At the r2SCAN+rVV10 level, tetragonal (P42/nmc) ZrO2 with Y on 3.12% of the cation sites, Ga on 3.12% of the cation sites and compensating vacancies on 1.56% of the O sites (stress-free, one quasi-random Zr30YGaO63 cell) shows a mean Y charge state from Bader partitioning, positive for electron loss of 2.26 e, a mean Zr charge state from Bader partitioning, positive for electron loss of 2.69 e, a mean Ga charge state from Bader partitioning, positive for electron loss of 2.00 e and a mean O charge state from Bader partitioning, positive for electron loss of -1.35 e. According to r2SCAN+rVV10, t-phase Hf0.5Zr0.5O2 (P42/nmc) with 6.25% Y (cation-site basis) and 1.56% compensating O vacancies (O-site basis) (on a (001) polar-phase template at 0% epitaxial strain, in its own energetically favored orientation, one Hf15Zr15Y2O63 quasirandom configuration) (remark: the tetragonal cell is distorted, and is tetragonal only on average) has a mean Y charge state from Bader partitioning, positive for electron loss of 2.26 e, a mean Hf charge state from Bader partitioning, positive for electron loss of 2.73 e, a mean Zr charge state from Bader partitioning, positive for electron loss of 2.69 e and a mean O charge state from Bader partitioning, positive for electron loss of -1.36 e. At the r2SCAN+rVV10 level, ZrO2 in the tetragonal P42/nmc phase with 3.12% yttrium and 3.12% vanadium substitution on the cation sublattice (fully relaxed Zr30YVO64 supercell, one special quasi-random structure) shows a mean Y charge state from Bader partitioning, positive for electron loss of 2.26 e, a mean Zr charge state from Bader partitioning, positive for electron loss of 2.70 e, a mean V charge state from Bader partitioning, positive for electron loss of 2.32 e and a mean O charge state from Bader partitioning, positive for electron loss of -1.34 e. According to r2SCAN+rVV10, O-deficient, Y-doped monoclinic ZrO2 (P21/c), 6.25% of cation sites holding Y and 1.56% of O sites empty for charge neutrality (on a (001) polar-phase template at -2% epitaxial strain, in its own energetically favored orientation, one Zr30Y2O63 quasirandom configuration) has a mean Y charge state from Bader partitioning, positive for electron loss of 2.23 e, a mean Zr charge state from Bader partitioning, positive for electron loss of 2.67 e and a mean O charge state from Bader partitioning, positive for electron loss of -1.34 e.